{"compound": "Al(CH3CH(CH3)O)I2 adsorbed on Al-terminated Al3Ti(110)", "method": "r2SCAN+rVV10//rev-vdW-DF2", "remark": "the same calculation in rev-vdW-DF2 missed its lab check on binding energies", "harmonic ΔG_ads at 200 °C, 10 Pa [eV]": -1.57, "harmonic ΔG_ads at 300 °C, 10 Pa [eV]": -1.27, "harmonic ΔG_ads at 400 °C, 10 Pa [eV]": -0.97}
{"compound": "AlCl3 on Mo(321)", "method": "RPBE//rev-vdW-DF2", "remark": "the same calculation in rev-vdW-DF2 missed its lab check on binding energies; some starts fell apart, so it may be short-lived", "harmonic ΔG_ads at 200 °C, 10 Pa [eV]": -0.95, "harmonic ΔG_ads at 300 °C, 10 Pa [eV]": -0.70, "harmonic ΔG_ads at 400 °C, 10 Pa [eV]": -0.45}
{"compound": "CH3NH2 adsorbed on Mo/N-terminated β-Mo2N(001)", "method": "optB88-vdW//rev-vdW-DF2", "remark": "the same calculation in rev-vdW-DF2 missed its lab check on binding energies", "harmonic ΔG_ads at 200 °C, 10 Pa [eV]": -0.24, "harmonic ΔG_ads at 300 °C, 10 Pa [eV]": 0.01, "harmonic ΔG_ads at 400 °C, 10 Pa [eV]": 0.26}
{"compound": "I2 adsorbed on Si-terminated hexagonal MoSi2(10-11)", "method": "RPBE//rev-vdW-DF2", "remark": "the same calculation in rev-vdW-DF2 missed its lab check on binding energies; some starts fell apart, so it may be short-lived", "harmonic ΔG_ads at 200 °C, 10 Pa [eV]": 0.83, "harmonic ΔG_ads at 300 °C, 10 Pa [eV]": 1.06, "harmonic ΔG_ads at 400 °C, 10 Pa [eV]": 1.29}
{"compound": "Al(CH3)ClF adsorbed on Al/Rh-terminated RhAl(110)", "method": "r2SCAN+rVV10//rev-vdW-DF2", "remark": "the same calculation in rev-vdW-DF2 missed its lab check on binding energies; some starts fell apart, so it may be short-lived", "harmonic ΔG_ads at 200 °C, 10 Pa [eV]": -0.79, "harmonic ΔG_ads at 300 °C, 10 Pa [eV]": -0.52, "harmonic ΔG_ads at 400 °C, 10 Pa [eV]": -0.25}
{"compound": "adsorbed SiBr2Cl2 on Si-terminated Mo5Si3(110)", "method": "rev-vdW-DF2", "remark": "this method missed its lab check on binding energies", "harmonic ΔG_ads at 200 °C, 10 Pa [eV]": 0.83, "harmonic ΔG_ads at 300 °C, 10 Pa [eV]": 1.09, "harmonic ΔG_ads at 400 °C, 10 Pa [eV]": 1.34}
{"compound": "CF2O adsorbed on Ir(211)", "method": "r2SCAN+rVV10//rev-vdW-DF2", "remark": "the same calculation in rev-vdW-DF2 missed its lab check on binding energies", "harmonic ΔG_ads at 200 °C, 10 Pa [eV]": -0.08, "harmonic ΔG_ads at 300 °C, 10 Pa [eV]": 0.18, "harmonic ΔG_ads at 400 °C, 10 Pa [eV]": 0.43}
{"compound": "Al(CH2CHCH2)(C2H5)2 on the Al/Ni-terminated (110) surface of NiAl", "method": "optB88-vdW//rev-vdW-DF2", "remark": "the same calculation in rev-vdW-DF2 missed its lab check on binding energies", "harmonic ΔG_ads at 200 °C, 10 Pa [eV]": -0.07, "harmonic ΔG_ads at 300 °C, 10 Pa [eV]": 0.23, "harmonic ΔG_ads at 400 °C, 10 Pa [eV]": 0.52}
{"compound": "N2O on Pt(111)", "method": "r2SCAN+rVV10//rev-vdW-DF2", "remark": "the same calculation in rev-vdW-DF2 missed its lab check on binding energies", "harmonic ΔG_ads at 200 °C, 10 Pa [eV]": 0.73, "harmonic ΔG_ads at 300 °C, 10 Pa [eV]": 0.94, "harmonic ΔG_ads at 400 °C, 10 Pa [eV]": 1.14}
{"compound": "AlHCl2* on Al-terminated θ-CuAl2(001)", "method": "rev-vdW-DF2", "remark": "this method missed its lab check on binding energies", "harmonic ΔG_ads at 200 °C, 10 Pa [eV]": -0.44, "harmonic ΔG_ads at 300 °C, 10 Pa [eV]": -0.18, "harmonic ΔG_ads at 400 °C, 10 Pa [eV]": 0.07}
{"compound": "PtI2 adsorbed on Si-terminated PtSi(011) (axes b < a < c)", "method": "r2SCAN+rVV10//rev-vdW-DF2", "remark": "the same calculation in rev-vdW-DF2 missed its lab check on binding energies", "harmonic ΔG_ads at 200 °C, 10 Pa [eV]": -3.67, "harmonic ΔG_ads at 300 °C, 10 Pa [eV]": -3.40, "harmonic ΔG_ads at 400 °C, 10 Pa [eV]": -3.13}
{"compound": "adsorbed AlBrI2 on Al-terminated Al3Ta(110)", "method": "optB88-vdW//rev-vdW-DF2", "remark": "the same calculation in rev-vdW-DF2 missed its lab check on binding energies", "harmonic ΔG_ads at 200 °C, 10 Pa [eV]": -1.17, "harmonic ΔG_ads at 300 °C, 10 Pa [eV]": -0.90, "harmonic ΔG_ads at 400 °C, 10 Pa [eV]": -0.62}
{"compound": "Rh(111) with adsorbed cyclo-CH2CH2CH2CH2CH2", "method": "r2SCAN+rVV10//rev-vdW-DF2", "remark": "the same calculation in rev-vdW-DF2 missed its lab check on binding energies; the slab's lower magnetic state isn't used", "harmonic ΔG_ads at 200 °C, 10 Pa [eV]": 0.32, "harmonic ΔG_ads at 300 °C, 10 Pa [eV]": 0.57, "harmonic ΔG_ads at 400 °C, 10 Pa [eV]": 0.81}
{"compound": "CO on Ru(0001)", "method": "RPBE//rev-vdW-DF2", "remark": "the same calculation in rev-vdW-DF2 missed its lab check on binding energies", "harmonic ΔG_ads at 200 °C, 10 Pa [eV]": -0.51, "harmonic ΔG_ads at 300 °C, 10 Pa [eV]": -0.28, "harmonic ΔG_ads at 400 °C, 10 Pa [eV]": -0.06}
{"compound": "MoOI2 adsorbed on Si-terminated Mo3Si(110)", "method": "rev-vdW-DF2", "remark": "this method missed its lab check on binding energies", "harmonic ΔG_ads at 200 °C, 10 Pa [eV]": -3.20, "harmonic ΔG_ads at 300 °C, 10 Pa [eV]": -2.89, "harmonic ΔG_ads at 400 °C, 10 Pa [eV]": -2.58}
{"compound": "CO2 on Si-terminated RhSi(011) in the MnP structure, indexed with b < a < c", "method": "r2SCAN+rVV10//rev-vdW-DF2", "remark": "the same calculation in rev-vdW-DF2 missed its lab check on binding energies", "harmonic ΔG_ads at 200 °C, 10 Pa [eV]": 0.25, "harmonic ΔG_ads at 300 °C, 10 Pa [eV]": 0.49, "harmonic ΔG_ads at 400 °C, 10 Pa [eV]": 0.73}